{"formula": "a-InGaZnO₄", "case": "O atom (bonded to 1 Ga and 2 Zn; 2.51 Å from the defect) at an O vacancy (charge +2; the missing O was bonded to 2 In and 2 Zn; nearest metals Zn at 2.1 Å, In at 2.3 Å, In at 2.4 Å, Zn at 2.6 Å and Ga at 3.2 Å)", "xc": "r²SCAN", "remark": "not checked against measurements; a learned potential made the glass; without the cell's charged background, about 0.2 eV higher per unit of positive charge; with the core hole its sign may differ", "O 1s XPS binding energy shift (initial-state approximation) referenced to the mean of all O sites in the defect-free film [eV]": -0.05, "initial-state O 1s core-level binding energy shift relative to the same atom in the defect-free structure [eV]": 0.65}